First-principles data

DFT (r2SCAN) gives monoclinic Ag2SiSe3 (#15) an energy of formation of -0.21 eV/atom. hybrid DFT (HSE06) gives rhombohedral BaLa2Pt (#160) a density of states within about 0.2 eV of the Fermi level of 0.968 states/eV per atom and a mean Fermi velocity of 2.103 10⁵ m/s. rVV10 predicts that hexagonal HfSSe (#186) (remark: without LO-TO splitting) has a top optical phonon of 299 cm-1. DFT (r2SCAN) gives monoclinic YIn2Sc3O6 (#12) an energy of formation of -2.28 eV/atom. DFT-PBEsol gives monoclinic CaSrSb2As2 (#6) a mean distance from the Ca site to its 10 nearest neighbours of 3.223 Å. vdW-DF3-opt2 predicts that tetragonal Na2ZnSnS4 (#121) has a hole mass (harmonic mean over directions) of 1.605 m_e. MACE-MPA-0 (machine-learned potential) gives monoclinic W2NbMo5 (#12) an energy of formation of -0.04 eV/atom. WC predicts that tetragonal ordered Sr0.25Ba0.75S (#123) has an energy of formation of -2.14 eV/atom. DFT-PBEsol predicts that tetragonal TaNbSi2P2 (#99) has a phonon-limited resistivity at 300 K of 43.9 μΩ cm. HISS gives monoclinic CaCdZnTe2Se (#5) a calculated smallest direct gap of 2.358 eV. SCAN+rVV10 gives orthorhombic CsHg2GaSe4 (#23) a mean electron mass of 0.25 m_e. WC predicts that monoclinic SrGeS2 (#6) has a volume of 22.8 Å³/atom. DFT-PBEsol predicts that Ti2TaW5 (C2/m) (+4.5% biaxial strain in the (001) plane, other dimensions held) (remark: without LO-TO splitting) has a top optical phonon of 262 cm-1. DD-RSH-CAM gives tetragonal LuNa2GaS4 (#82) a calculated band gap of 5.26 eV. HSE03 gives rhombohedral ordered Sr0.5Ca0.5 (#166) a density of states within about 0.2 eV of the Fermi level of 1.249 states/eV per atom and a mean Fermi velocity of 3.828 10⁵ m/s. DFT (r2SCAN) gives tetragonal AgGa2AsSe2 (#119) (remark: without LO-TO splitting) a top optical phonon of 273 cm-1. EV93 predicts that trigonal CoBi2O6 (#162) has a density of states within about 0.2 eV of the Fermi level of 0.285 states/eV per atom, a spin polarisation near the Fermi level of -93.57 % and a largest spin moment on one atom of 2.655 μB. PET-OMat-S (machine-learned potential) gives trigonal ZrTi2Ni3Si3 (#156) an energy of formation of -0.76 eV/atom. MACE-MPA-0 (machine-learned potential) predicts that rhombohedral La4Mg3Ga (#166) has a lowest optical phonon at the zone centre (negative if imaginary) of 58.95 cm⁻¹. SevenNet-0 (machine-learned potential) predicts that NaCO3 (R-3c) has an energy of formation of -1.44 eV/atom. hybrid DFT (HSE06) gives trigonal Tl2AgIrCl6 (#164) a calculated band gap of 3.29 eV. DFT (r2SCAN) predicts that SnGeSeTe (R3m) (-3% biaxial strain in the (0001) plane) has a volume of 28.0 Å³/atom. DFT (r2SCAN) predicts that trigonal Au2PdInSb (#156) has a density of states within about 0.2 eV of the Fermi level of 0.404 states/eV per atom, a Drude plasma energy (mean over directions) of 5.731 eV, a Drude plasma energy (in the basal plane) of 6.184 eV, a Drude plasma energy (along c) of 4.696 eV, a resistivity times mean free path, ρλ (mean over directions) of 13.28 10⁻¹⁶ Ω m² and a resistivity times mean free path, ρλ (in the basal plane) of 11.86 10⁻¹⁶ Ω m². DFT-PBEsol predicts that monoclinic Ag2HgSiSe3Te (#8) (+0.75% (001) biaxial strain) (remark: without LO-TO splitting) has a top optical phonon of 387 cm-1.